Calculated properties

DFT (PBEsol) run on Ag2 Mg3 Se4 [No. 215] finished: mass density = 4.498 g/cc, average nearest-neighbour interatomic distance = 2.621 angstrom, a = 6.066 angstrom, mean bond length between the Se site and its 5 nearest neighbours = 2.630 angstrom
DFT (PBE) run on Cl1 Ni2 P1 [No. 115] finished: mass density = 4.793 g/cc, average nearest-neighbour interatomic distance = 2.215 angstrom, a = 3.108 angstrom, cell length c = 6.592 angstrom, mean bond length between the Ni site and its 4 nearest neighbours = 2.267 angstrom
DFT (r2SCAN) run on Ga6 O1 [No. 166] finished: mass density = 5.032 g/cc, average nearest-neighbour interatomic distance = 2.104 angstrom, a = 7.350 angstrom, cell length c = 18.38 angstrom, average distance from the Ga site to its first coordination shell = 2.480 angstrom
DFT (PBEsol) run on Hg6 S2 Se3 Te1 [No. 5] finished: mass density = 7.888 g/cc, average nearest-neighbour interatomic distance = 2.601 angstrom, a = 13.68 angstrom, b lattice parameter = 6.123 angstrom, cell length c = 8.644 angstrom, ∠(a, c) of the conventional cell = 108.4 °
DFT (PBEsol) run on Fe1 Pt3 [No. 12] (remark: not the ground state) finished: mass density = 18.58 g/cc, average nearest-neighbour interatomic distance = 2.681 angstrom, a = 9.070 angstrom, b lattice parameter = 2.722 angstrom, cell length c = 4.724 angstrom, ∠(a, c) of the conventional cell = 100.7 °; vs experimental value: Fe1 Pt3 (isoferroplatinum, Pm-3m): density = 18.42 g/cm³ (calculated from X-ray cell)
DFT (PBE) run on InBeP [P4/nmm] finished: mass density = 4.720 g/cc, average nearest-neighbour interatomic distance = 2.496 angstrom, a = 3.597 angstrom, cell length c = 8.417 angstrom, mean bond length between the In site and its 9 nearest neighbours = 3.292 angstrom
DFT (PBEsol) run on rutile titanium dioxide [No. 136] finished: mass density = 4.279 g/cc, average nearest-neighbour interatomic distance = 1.943 angstrom, a = 4.592 angstrom, cell length c = 2.940 angstrom, mean bond length between the Ti site and its 6 nearest neighbours = 1.954 angstrom; vs experimental value: density = 4.23 g/cm³ (rutile, from specific gravity), a = 4.58 Å (rutile)
DFT (PBEsol) run on CoFe [Cmmm] finished: mass density = 8.746 g/cc, average nearest-neighbour interatomic distance = 2.409 angstrom, a = 2.777 angstrom, b lattice parameter = 3.985 angstrom, cell length c = 3.938 angstrom, shortest distance between cobalt and a neighbouring atom = 2.409 angstrom; vs experimental value: CoFe (phase not stated): density = 8.3 g/cm³ (Permendur, nominal 50% Co)
DFT (PBEsol) run on rhombohedral LaAlO3 [R-3c] finished: mass density = 6.583 g/cc, average nearest-neighbour interatomic distance = 2.016 angstrom, a = 5.353 angstrom, cell length c = 13.05 angstrom, mean bond length between the La site and its 12 nearest neighbours = 2.675 angstrom; vs experimental value: density = 6.532 g/cm³ (perovskite, from unit-cell volume), a = 3.788 Å (pseudocubic, single crystal, pseudocubic cell)
PBE+D3(BJ) run on Se1 Te1 Ti1 [No. 187] finished: mass density = 6.049 g/cc, average nearest-neighbour interatomic distance = 2.668 angstrom, a = 3.533 angstrom, cell length c = 12.92 angstrom, mean bond length between the Ti site and its 6 nearest neighbours = 2.668 angstrom; vs experimental value: Se1 Te1 Ti1 (CdI2 type, P-3m1): density = 5.79 g/cm³ (X-ray diffraction)
DFT (PBE) run on C1 Si4 [No. 166] finished: mass density = 2.557 g/cc, average nearest-neighbour interatomic distance = 2.092 angstrom, a = 3.537 angstrom, cell length c = 44.72 angstrom, mean bond length between the C site and its 4 nearest neighbours = 2.065 angstrom
DFT (PBEsol) run on potassium arsenite (KAsO2) [No. 166] finished: mass density = 4.307 g/cc, average nearest-neighbour interatomic distance = 2.327 angstrom, a = 3.275 angstrom, cell length c = 18.18 angstrom, mean bond length between the As site and its 6 nearest neighbours = 2.214 angstrom
DFT (PBEsol) run on lanthanum manganite (LaMnO3) [No. 221] finished: mass density = 7.037 g/cc, average nearest-neighbour interatomic distance = 2.085 angstrom, a = 3.850 angstrom, mean bond length between the Mn site and its 6 nearest neighbours = 1.925 angstrom; vs experimental value: LaMnO3 (orthorhombic perovskite, Pnma): density = 6.57 g/cm³ (0.02% Mn4+, from lattice constants)
DFT (PBEsol) run on Ga1 In3 N4 [No. 186] finished: mass density = 6.795 g/cc, average nearest-neighbour interatomic distance = 2.024 angstrom, a = 6.892 angstrom, cell length c = 5.587 angstrom, shortest distance between gallium and a neighbouring atom = 1.942 angstrom
DFT (PBEsol) run on Li2PbIn [Fm-3m] finished: mass density = 6.931 g/cc, average nearest-neighbour interatomic distance = 2.968 angstrom, a = 6.853 angstrom, mean bond length between the Pb site and its 8 nearest neighbours = 2.968 angstrom
DFT (PBE) run on Sn2CGe [P3m1] finished: mass density = 5.885 g/cc, average nearest-neighbour interatomic distance = 2.369 angstrom, a = 3.974 angstrom, cell length c = 13.29 angstrom
DFT (PBEsol) run on Co1 Fe1 Pd1 [No. 164] finished: mass density = 9.927 g/cc, average nearest-neighbour interatomic distance = 2.520 angstrom, a = 2.625 angstrom, cell length c = 12.40 angstrom, mean bond length between the Fe site and its 12 nearest neighbours = 2.574 angstrom
DFT (PBEsol) run on Ge1 Hf1 In2 O7 [No. 8] finished: mass density = 6.381 g/cc, average nearest-neighbour interatomic distance = 1.888 angstrom, a = 6.680 angstrom, b lattice parameter = 8.911 angstrom, cell length c = 5.281 angstrom, ∠(a, c) of the conventional cell = 101.0 °
DFT (PBEsol) run on gamma′-Fe3PdN, +3% biaxial strain in the (001) plane finished: mass density = 8.399 g/cc, average nearest-neighbour interatomic distance = 2.066 angstrom, distance from iron to the closest atom in its first coordination shell = 1.859 angstrom, longest center-to-vertex distance in the Fe coordination polyhedron = 1.957 angstrom, strain along the (001) plane normal = -2.153 %
PBE+D3(BJ) run on AlTaSe4 [P2/m] finished: mass density = 6.605 g/cc, average nearest-neighbour interatomic distance = 2.545 angstrom, a = 5.944 angstrom, b lattice parameter = 3.519 angstrom, cell length c = 6.297 angstrom, ∠(a, c) of the conventional cell = 91.02 °
DFT (PBE) run on Ag1 Al2 Ti1 [No. 187] finished: mass density = 5.233 g/cc, average nearest-neighbour interatomic distance = 2.810 angstrom, a = 2.922 angstrom, cell length c = 8.996 angstrom, mean bond length between the Ti site and its 12 nearest neighbours = 2.868 angstrom
DFT (PBE) run on I1 Na3 S1 [No. 221] finished: mass density = 2.508 g/cc, average nearest-neighbour interatomic distance = 2.883 angstrom, a = 5.324 angstrom, mean bond length between the Na site and its 2 nearest neighbours = 2.662 angstrom
DFT (PBEsol) run on C2 Ta1 Ti1 [No. 186] finished: mass density = 8.755 g/cc, average nearest-neighbour interatomic distance = 2.072 angstrom, a = 3.606 angstrom, cell length c = 8.516 angstrom, mean bond length between the Ta site and its 4 nearest neighbours = 2.111 angstrom
rev-vdW-DF2 run on PbSnCS [R3m] finished: mass density = 6.321 g/cc, average nearest-neighbour interatomic distance = 2.413 angstrom, a = 3.671 angstrom, cell length c = 24.98 angstrom, mean bond length between the S site and its 3 nearest neighbours = 2.681 angstrom
DFT (PBE) run on Cs1 Rb1 [No. 123], -2.4% biaxial strain in the (001) plane finished: mass density = 1.749 g/cc
DFT (PBEsol) run on A15 Nb3Au, +1.5% uniaxial strain along [110] finished: mass density = 11.39 g/cc, average nearest-neighbour interatomic distance = 2.662 angstrom, distance from niobium to the closest atom in its first coordination shell = 2.581 angstrom, longest center-to-vertex distance in the Nb coordination polyhedron = 3.213 angstrom, ⟨ε_⊥⟩ = -0.551 %
DFT (PBE) run on Ba2 Hf3 O9 Sr1 [No. 123] finished: mass density = 7.853 g/cc, average nearest-neighbour interatomic distance = 2.259 angstrom, a = 4.187 angstrom, cell length c = 12.56 angstrom, mean bond length between the Hf site and its 5 nearest neighbours = 2.090 angstrom
PBE+D3(BJ) run on Br1 F1 N2 Ti2 [No. 25] finished: mass density = 4.158 g/cc, average nearest-neighbour interatomic distance = 2.103 angstrom, a = 3.186 angstrom, b lattice parameter = 3.939 angstrom, cell length c = 7.086 angstrom, mean bond length between the F site and its 2 nearest neighbours = 2.076 angstrom
DFT (PBEsol) run on Ge1 Pt2 [No. 194] finished: mass density = 16.76 g/cc, average nearest-neighbour interatomic distance = 2.570 angstrom, a = 4.206 angstrom, cell length c = 5.986 angstrom, average distance from the Pt site to its first coordination shell = 2.824 angstrom
DFT (PBEsol) run on Pb1 S2 Sn1 [No. 166] finished: mass density = 6.560 g/cc, average nearest-neighbour interatomic distance = 2.895 angstrom, a = 4.117 angstrom, cell length c = 20.18 angstrom, mean bond length between the Pb site and its 6 nearest neighbours = 2.946 angstrom; vs experimental value: Pb1 S2 Sn1 (teallite, Pnma): density = 6.501 g/cm³
DFT (PBEsol) run on Ca1 Mn1 S2 [No. 160] (remark: not the ground state) finished: mass density = 2.626 g/cc, average nearest-neighbour interatomic distance = 2.446 angstrom, a = 4.129 angstrom, cell length c = 20.44 angstrom, mean bond length between the Ca site and its 4 nearest neighbours = 2.650 angstrom
DFT (r2SCAN) run on Ga2 S1 Te1 [No. 166] finished: mass density = 5.800 g/cc, average nearest-neighbour interatomic distance = 2.735 angstrom, a = 3.931 angstrom, cell length c = 19.20 angstrom, mean bond length between the Ga site and its 6 nearest neighbours = 2.780 angstrom